DFT results

We ran r2SCAN+rVV10 on FE Hf0.5Zr0.5O2(001) (Pca2_1) between Co-terminated CoSi2(001) plates with no voltage across them (8 cation planes thick, ordered alloy, fluorite-type CoSi2 strained to fit the film, abrupt single-domain model, polarization counted from cubic fluorite, polarized from bottom to top, with one O vacancy in the outermost layer at the bottom interface, one per 53 Å², neutral cell) (remark: not checked against measurements; the electrode is strained by up to 5.1%) and found that its vacancy formation energy (relative to O2 at 0 K, uncorrected) is 4.49 eV, its number of electrons that the defect gives the bottom electrode's own atoms (Bader) is 0.83 and its number of electrons that the defect gives the top electrode's own atoms (Bader) is 0.07. When an MFM capacitor at V = 0 (film: Pca21 Hf0.5Zr0.5O2 (111), both electrodes: Ru (0001)) (6 cation planes thick, ordered alloy, hcp Ru strained to fit the film, abrupt single-domain model, polarization counted from cubic fluorite, polarized from bottom to top, with one O vacancy just above cation plane 5 from the bottom (by its place in the cubic fluorite), on a site that is threefold in the bulk, one per 45 Å², neutral cell) is calculated with r2SCAN+rVV10 (remark: not checked against measurements), the vacancy formation energy (relative to O2 at 0 K, uncorrected) is 5.63 eV, the number of electrons that the defect gives the bottom electrode's own atoms (Bader) is 0.12 and the number of electrons that the defect gives the top electrode's own atoms (Bader) is 0.52. When a zero-bias junction of FE Hf0.5Zr0.5O2(001) (Pca2_1) with Ti-terminated TiN(111) on both sides (8 cation planes thick, ordered alloy, rock-salt TiN strained to fit the film, abrupt single-domain model, polarization counted from cubic fluorite, polarized from bottom to top, with one O vacancy in the outermost layer at the top interface, one per 79 Å², neutral cell) is calculated with r2SCAN+rVV10 (remark: not checked against measurements; the film became distorted at an interface), the vacancy formation energy (relative to O2 at 0 K, uncorrected) is 5.64 eV, the number of electrons that the defect gives the bottom electrode's own atoms (Bader) is 0.01 and the number of electrons that the defect gives the top electrode's own atoms (Bader) is 0.69. When a short-circuited RuAl(110)/Hf0.5Zr0.5O2(001)/RuAl(110) capacitor with a ferroelectric Pca2_1 film (8 cation planes thick, ordered alloy, CsCl-type RuAl strained to fit the film, abrupt single-domain model, polarization counted from cubic fluorite, polarized from bottom to top, with one O vacancy in the outermost layer at the top interface, one per 79 Å², neutral cell) is calculated with spin-polarized r2SCAN+rVV10 on geometries relaxed without spin (remark: not checked against measurements), the vacancy formation energy (relative to O2 at 0 K, uncorrected) is 3.98 eV. We ran LDA on r2SCAN+rVV10 geometries on a shorted capacitor of polar (Pca21) Hf0.5Zr0.5O2 (001) between Ta-ended TaN(111) electrodes (8 cation planes thick, ordered alloy, rock-salt TaN strained to fit the film, abrupt single-domain model, polarization counted from cubic fluorite, polarized from bottom to top, with one O vacancy in the outermost layer at the bottom interface, one per 79 Å², neutral cell) (remark: not checked against measurements; an electrode reconstructed; includes a change in the film far from the defect; includes the electrode's rearranging) and found that its vacancy formation energy (relative to O2 at 0 K, uncorrected) is 5.19 eV. When an MFM capacitor at V = 0 (film: Pca21 Hf0.5Zr0.5O2 (001), both electrodes: Rh (110)) (8 cation planes thick, ordered alloy, fcc Rh strained to fit the film, abrupt single-domain model, polarization counted from cubic fluorite, polarized from bottom to top, with one O vacancy in the outermost layer at the bottom interface, one per 79 Å², neutral cell) is calculated with RPBE on r2SCAN+rVV10 geometries (remark: not checked against measurements), the vacancy formation energy (relative to O2 at 0 K, uncorrected) is 3.20 eV. When an MFM capacitor at V = 0 (film: Pca21 Hf0.5Zr0.5O2 (001), both electrodes: Mo (110)) (8 cation planes thick, ordered alloy, bcc Mo strained to fit the film, abrupt single-domain model, polarization counted from cubic fluorite, polarized from bottom to top, with one O vacancy between cation planes 5 and 6 from the bottom, on a site that is fourfold in the bulk, one per 79 Å², neutral cell) is calculated with PBEsol with a finer k-mesh on r2SCAN+rVV10 geometries (remark: not checked against measurements), the vacancy formation energy (relative to O2 at 0 K, uncorrected) is 6.00 eV. We ran r2SCAN+rVV10 on a shorted capacitor of polar (Pca21) Hf0.5Zr0.5O2 (001) between O-ended RuO2(100) electrodes (8 cation planes thick, ordered alloy, rutile RuO2 strained to fit the film, abrupt single-domain model, polarization counted from cubic fluorite, polarized from bottom to top, with one O vacancy in the outermost layer at the bottom interface, one per 79 Å², neutral cell) (remark: not checked against measurements; an energy is sensitive to spin; the film became distorted at an interface) and found that its vacancy formation energy (relative to O2 at 0 K, uncorrected) is 1.82 eV. When a shorted capacitor of polar (Pca21) Hf0.5Zr0.5O2 (001) between RhAl(110) electrodes (8 cation planes thick, ordered alloy, CsCl-type RhAl strained to fit the film, abrupt single-domain model, polarization counted from cubic fluorite, polarized from bottom to top, with one O vacancy in the outermost layer at the bottom interface, one per 79 Å², neutral cell) is calculated with r2SCAN+rVV10 (remark: not checked against measurements), the vacancy formation energy (relative to O2 at 0 K, uncorrected) is 3.60 eV, the number of electrons that the defect gives the bottom electrode's own atoms (Bader) is 1.11 and the number of electrons that the defect gives the top electrode's own atoms (Bader) is 0.01. We ran PBEsol with a finer k-mesh on r2SCAN+rVV10 geometries on a zero-bias junction of FE Hf0.5Zr0.5O2(001) (Pca2_1) with O-terminated IrO2(100) on both sides (8 cation planes thick, ordered alloy, rutile IrO2 strained to fit the film, abrupt single-domain model, polarization counted from cubic fluorite, polarized from bottom to top, with one O vacancy in the outermost layer at the top interface, one per 79 Å², neutral cell) (remark: not checked against measurements; the film became distorted at an interface) and found that its vacancy formation energy (relative to O2 at 0 K, uncorrected) is 3.05 eV. When an MFM capacitor at V = 0 (film: Pca21 ZrO2 (111), both electrodes: Ru (0001)) (6 cation planes thick, hcp Ru strained to fit the film, abrupt single-domain model, polarization counted from cubic fluorite, polarized from bottom to top, with one O vacancy in the outermost layer at the bottom interface, one per 46 Å², neutral cell) is calculated with PBEsol on r2SCAN+rVV10 geometries (remark: not checked against measurements), the vacancy formation energy (relative to O2 at 0 K, uncorrected) is 3.44 eV. We ran r2SCAN+rVV10 on a metal-ferroelectric-metal stack of (111)-oriented Pca2_1 Hf0.5Zr0.5O2 and Pt(111) electrodes at zero bias (6 cation planes thick, ordered alloy, fcc Pt strained to fit the film, abrupt single-domain model, polarization counted from cubic fluorite, polarized from bottom to top, with one O vacancy just under cation plane 2 from the bottom (by its place in the cubic fluorite), on a site that is threefold in the bulk, one per 45 Å², neutral cell) (remark: not checked against measurements; an electrode reconstructed; the defect is spread over several sites) and found that its vacancy formation energy (relative to O2 at 0 K, uncorrected) is 4.00 eV, its number of electrons that the defect gives the bottom electrode's own atoms (Bader) is 0.91 and its number of electrons that the defect gives the top electrode's own atoms (Bader) is 0.03. We ran LDA on r2SCAN+rVV10 geometries on a shorted capacitor of wurtzite Al0.67Sc0.33N (0001) between Si-ended NiSi2(111) electrodes (8 cation planes thick, ordered alloy with zigzag chains of the rarer cation, fluorite-type NiSi2 strained to fit the film, abrupt single-domain model, polarized from bottom to top, with one N vacancy in the outermost layer at the bottom interface, one per 83 Å², neutral cell) (remark: not checked against measurements) and found that its vacancy formation energy (relative to N2 at 0 K, uncorrected) is 2.86 eV.